Computed values

crystal  space group  case  method  remark  result
AlCuS₂  Pmn2₁, #31  -  LDA  -  optical transition energy (median) 4.790 eV
Zr2S3  C2/m  -  GFN1-xTB (tight binding)  -  D(E) averaged from about 0.2 eV below to about 0.2 eV above EF 2.748 states/eV per atom
ordered Ir₂Si₀.₅Ge₀.₅  Pmn2₁, #31  under +1.8% shear between [100] and [001]  r2SCAN  -  mean nearest-neighbour (NN) spacing 2.450 Å; distance from silicon to the closest atom in its first coordination shell 2.402 Å; d_max from Si to its first coordination shell 2.536 Å
TiHfN₂O  I4mm, #107  -  HSE06  -  calculated smallest direct gap 2.581 eV; G_Hill 49.36 GPa; Young's modulus E in the Hill approximation 135.5 GPa; second-order elastic constant C11 225.5 GPa; second-order elastic constant C12 159.4 GPa; second-order elastic constant C13 133.4 GPa
LaSeCl  Pmmn, #59  -  vdW-DF-C09  -  conduction-band effective mass 1.26 m_e
Pb₂Hf₂C  R3̄m, #166  -  rMS-RPBEl  -  calculated band gap Eg 0.0 eV
AlCuOSe  P4/nmm, #129  under 2 GPa pressure  HSE06  -  D(E) averaged from about 0.2 eV below to about 0.2 eV above EF 0.103 states/eV per atom
NbTlNa₂O₄  I4̄2m, #121  +2% biaxial strain parallel to (110)  optB86b-vdW  -  conduction-band effective mass 0.68 m_e
Ni₅Ir  C2/m, #12  -0.8% [001] uniaxial strain  PET-OMat-S (machine-learned potential)  -  elastic strain energy 0.651 meV atom⁻¹; tension-positive uniaxial stress -2.263 GPa
BiIn  C2/m, #12  -  MS0  -  D(E) averaged from about 0.4 eV below to about 0.4 eV above EF 0.425 states/eV per atom
Li2SrPH  Cmcm  -  GW (G₀W₀@HSE06)  -  calculated smallest direct gap 3.053 eV
orthorhombic SnTi₃  -  -3% biaxial strain parallel to (001)  r2SCAN  -  D(E) averaged from about 0.2 eV below to about 0.2 eV above EF 0.847 states/eV per atom; elastic strain energy 27.26 meV atom⁻¹; mean in-plane normal stress in the tension-positive convention -8.698 GPa
Sn₂Mo₁₅Se₁₉  R3̄c, #167  under biaxial strain of -3% in the (0001) plane, other dimensions fixed  GFN1-xTB (tight binding)  -  elastic strain energy 13.33 meV atom⁻¹; mean in-plane normal stress in the tension-positive convention -3.427 GPa
CaSiSeO₆  P312, #149  -  PBEsol  doubtful  direction-averaged hole mass mh (harmonic mean) 4.338 m_e
Cu₃AuMg₂  R3̄m, #166  -  PBEsol  -  calculated band gap Eg 0.0 eV
Co3Al2Si  P-3m1  -  PBEsol+DMFT  -  calculated band gap Eg 0.0 eV
C₆H₈As₂O₄S  P2₁/m, #11  -  r2SCAN+D4  doubtful  conduction-band effective mass 3.94 m_e
In₄NiPd  P4/mmm, #123  -  r2SCAN  -  heat of formation -0.3 eV atom⁻¹
AgPtAu6  I4/mmm  +1.5% biaxial strain in the (110) plane  EAM (force field)  -  mean atomic volume 17 Å3/atom
InAu₂Sb  P4/mmm, #123  -  optB88-vdW  -  mean atomic volume 24 Å3/atom
Nb8CuNi3Ag12  R-3m  -  BEEF-vdW  doubtful  heat of formation 0.5 eV atom⁻¹
Ti₂Sb₂TeSe  Imm2, #44  -  PET-OMat-S (machine-learned potential)  -  G_Hill 24.61 GPa; Young's modulus E in the Hill approximation 66.01 GPa; νH 0.341; longitudinal wave velocity of the polycrystalline aggregate 3.888 km/s; isotropic aggregate VS 1.908 km/s; Debye temperature from elastic constants 226.5 K
SnNiSe₃  C2/m, #12  -  vdW-DF  doubtful: it includes the strain energy of another functional's geometry  heat of formation -0.1 eV atom⁻¹
Al₄Pd₅Mg  P4/mmm, #123  -  r2SCAN  -  D(E) averaged from about 0.2 eV below to about 0.2 eV above EF 0.323 states/eV per atom
Co₂Fe₃Mn₂  Cm, #8  -  HLE17  -  D(E) averaged from about 0.2 eV below to about 0.2 eV above EF 0.593 states/eV per atom; spin polarisation in the vicinity of the Fermi level -65.57 %; largest single-site spin moment (m_max) 3.559 Bohr magnetons
MnGeO3  Cmcm  -  LDA+U  not the ground state  magnetization M 1.0 Bohr magnetons per atom
PdNi₂Co₄Fe  Pm, #6  -  AM05  -  magnetization M 1.4 Bohr magnetons per atom
Co₂BC₃  Fmmm, #69  -  r2SCAN  doubtful  heat of formation 0.3 eV atom⁻¹
MoBe₃N₃  Cmcm, #63  -  PBEsol+DMFT  -  maximum PM-phase persistent d-shell moment 0.205 Bohr magnetons; largest instantaneous d-shell moment m_inst 1.706 Bohr magnetons; mass enhancement m*/m 1.141
Al₃AgCoPdHf₃  P6̄, #174  -  PET-OMat-S (machine-learned potential)  without LO-TO splitting  maximum zone-center phonon frequency (no LO-TO splitting) 314 cm⁻¹
ZrHfCu₄Se₆  Pm, #6  -0.8% [010] uniaxial strain  r2SCAN+D3(BJ)  -  mean atomic volume 21 Å3/atom
Bi₃S₄  R3̄m, #166  -  LDA  -  D(E) averaged from about 0.2 eV below to about 0.2 eV above EF 0.361 states/eV per atom; second-order elastic constant C11 73.13 GPa; second-order elastic constant C12 71.01 GPa; second-order elastic constant C13 37.07 GPa; second-order elastic constant C33 47.69 GPa; second-order elastic constant C44 28.09 GPa